formula, symmetry, functional, remark, energy barrier for dissociating gaseous H2 on the surface (r²SCAN) [eV], r2SCAN transition-state energy for H2 dissociation [eV], dissociative chemisorption energy of H2 with fragments on neighbouring sites at the r²SCAN level [eV]
Zn3BeTe4(102) surface, "I-42m, No. 121", DFT-r2SCAN, "on (102), next to Be and Te", 1.205, 1.20, 1.19